Calculated properties

Calculations on the reaction OH(surface) + HCl(g) → Cl(surface) + H2O(g) on hydroxylated bixbyite Y2O3(111) (3.1 bridging OH nm⁻²) after exchange of 2.1 OH nm⁻² for Cl (1.94 nm² cell) with rev-vdW-DF2//r2SCAN+rVV10 (remark: not checked against measurements) yield an average ΔE of reaction over the coverage range from zero to the present coverage of -0.83 eV and a mean energy change of the reaction on going from 1.0 nm⁻² to this coverage of -0.69 eV.